Q: What does r²SCAN give for V₂NiPd₅ [I4/mmm, No. 139] (remark: doubtful)?
A: The density of states within about 0.2 eV of the Fermi energy is 0.916 states/eV per atom, the DOS spin polarization near EF is 81.15 % and the maximum local spin moment is 1.788 Bohr magnetons.